Calculated properties

r2SCAN+SOC gives Zr₄AgZn intermetallic (P4/mmm) a density of states within about 0.2 eV of the Fermi level of 0.750 states/eV per atom.
HSE12s gives TaMnGe (P-62m) a density of states within about 0.2 eV of the Fermi level of 0.314 states/eV per atom, a spin polarisation near the Fermi level of 55.20 % and a largest spin moment on one atom of 3.827 μB.
r2SCAN predicts that Mn₂Fe₂Co intermetallic (R-3m) has a density of states within about 0.2 eV of the Fermi level of 1.413 states/eV per atom, a shear modulus (Hill average) of 159.5 GPa, a Young's modulus (Hill average) of 407.6 GPa, an elastic constant C11 of 577.6 GPa, an elastic constant C12 of 198.0 GPa and an elastic constant C13 of 145.3 GPa.
r2SCAN predicts that LaRhSiN (P4/nmm) has a density of states within about 0.2 eV of the Fermi level of 0.332 states/eV per atom.
r2SCAN predicts that the (110) surface plane of RuPt₅Pd₄ intermetallic (P4/mmm) (3.9 Å slab) has a density of states within about 0.2 eV of the Fermi level of 1.527 states/eV per atom.
PBEsol predicts that the (100) surface plane of iron palladium phosphide (FePdP) (P4/nmm) (10.8 Å slab) has a density of states within about 0.2 eV of the Fermi level of 0.841 states/eV per atom, a spin polarisation near the Fermi level of -19.90 % and a largest spin moment on one atom of 1.679 μB.
r2SCAN gives the (001) surface of rock-salt YSb (Fm-3m) (15.3 Å film) a density of states within about 0.2 eV of the Fermi level of 0.077 states/eV per atom.
HSE06 gives the (11-20) surface plane of Ni₂CuAl₂ intermetallic (P3m1) (4.0 Å slab) (remark: doubtful) a density of states within about 0.2 eV of the Fermi level of 0.395 states/eV per atom.
r2SCAN predicts that the (010) surface plane of zirconium tantalum carbide (ZrTaC₂) (Pmmn) (4.6 Å slab) has a density of states within about 0.2 eV of the Fermi level of 0.380 states/eV per atom.
HISS predicts that the (010) surface plane of zirconium titanium molybdenum carbide (ZrTiMo₂C₄) (C2/m) (6.2 Å slab) has a density of states within about 0.2 eV of the Fermi level of 0.337 states/eV per atom.
vdW-DF-C09 gives the (100) surface plane of Pt₂ZnGa₂ intermetallic (P4/mbm) (3.5 Å slab) a density of states within about 0.2 eV of the Fermi level of 0.644 states/eV per atom.
PBEsol predicts that a (10-10) thin film of CaZnPb intermetallic (~12 Å thick) has a density of states within about 0.2 eV of the Fermi level of 0.436 states/eV per atom.
PBEsol predicts that SmCo2B2 (I4/mmm) has a density of states within about 0.2 eV of the Fermi level of 1.838 states/eV per atom, a spin polarisation near the Fermi level of 78.43 % and a largest spin moment on one atom of 5.440 μB.
PBEsol gives the (001) surface plane of niobium iridium boride (NbIrB₃) (Cmcm) (7.9 Å slab) a density of states within about 0.2 eV of the Fermi level of 0.319 states/eV per atom.
HSEsol gives a (001) thin film of Ba₃Ag₂Sn₂ intermetallic (about 8 Å thick, orientation given in the ordered crystal's axes, with indium in place of the outermost tin) a density of states within about 0.2 eV of the Fermi level of 0.888 states/eV per atom.
HSE06 predicts that the (010) surface of La2AlSi (Pmc21) (12.1 Å film) has a density of states within about 0.2 eV of the Fermi level of 0.823 states/eV per atom.
r2SCAN gives the (110) surface plane of Zr₂RuPd intermetallic (P4/mmm) (4.6 Å slab) a density of states within about 0.2 eV of the Fermi level of 0.667 states/eV per atom.
r2SCAN+SOC gives the (10-10) surface plane of MgSc₂Hf intermetallic (R-3m) (3.7 Å slab) (remark: doubtful: a label or description may not fit the structure that was computed) a density of states within about 0.2 eV of the Fermi level of 1.771 states/eV per atom.
HISS+SOC gives a (001) thin film of Sc₂GaSn₃ intermetallic (about 8 Å thick, orientation given in the ordered crystal's axes, with germanium in place of the outermost tin) (remark: doubtful) a density of states within about 0.2 eV of the Fermi level of 0.779 states/eV per atom.
HISS+SOC gives a (110) thin film of TaNiGa intermetallic (t ≈ 12 Å, outermost Ga atoms replaced with Sn) a density of states within about 0.2 eV of the Fermi level of 0.495 states/eV per atom.
r2SCAN predicts that the (110) surface plane of Pt₃Au intermetallic (P4/mmm) (3.9 Å slab) has a density of states within about 0.2 eV of the Fermi level of 1.740 states/eV per atom.
LDA predicts that the (10-10) surface of YNiSn (P-62m) (18.7 Å film) has a density of states within about 0.2 eV of the Fermi level of 0.584 states/eV per atom.
BEEF-vdW predicts that Y₂PdGa₂ intermetallic (C2/m) has a density of states within about 0.2 eV of the Fermi level of 0.735 states/eV per atom.
r2SCAN predicts that the (110) surface plane of ScAg₈ intermetallic (I4/mmm) (6.1 Å slab) has a density of states within about 0.2 eV of the Fermi level of 0.425 states/eV per atom.
HSEsol gives the (10-10) surface of ScV2B6 (P6/mmm) (4.5 Å film) a density of states within about 0.2 eV of the Fermi level of 0.360 states/eV per atom.
r2SCAN+SOC gives the (10-10) surface of Ti2Ge (P-62m) (11.9 Å film) a density of states within about 0.2 eV of the Fermi level of 0.897 states/eV per atom.
r2SCAN+D3(BJ) predicts that 1T-TaTe₂ (P-3m1) has a density of states within about 0.2 eV of the Fermi level of 0.577 states/eV per atom and a mean Fermi velocity of 5.175 10⁵ m/s.
optB86b-vdW predicts that B2 C2 Y1(101) (I4/mcm) (10.6 Å slab) has a density of states within about 0.2 eV of the Fermi level of 0.192 states/eV per atom.
PBEsol gives a (110) film of CeC2 (about 10 Å thick, with Ca for the outermost Ce) a density of states within about 0.2 eV of the Fermi level of 0.967 states/eV per atom, a spin polarisation near the Fermi level of 33.71 % and a largest spin moment on one atom of 0.278 μB.
HSE06 predicts that a (100) thin film of indium selenide (In₈Se) (t ≈ 11 Å, outermost In atoms replaced with Al) (remark: doubtful) has a density of states within about 0.2 eV of the Fermi level of 0.325 states/eV per atom.
LDA predicts that the (101) surface of MgSc4Ag5 (P4/mmm) (9.8 Å film) has a density of states within about 0.2 eV of the Fermi level of 1.079 states/eV per atom.
r2SCAN+SOC gives the (110) surface plane of Ti₂WRu intermetallic (P4/mmm) (6.5 Å slab) a density of states within about 0.2 eV of the Fermi level of 1.346 states/eV per atom.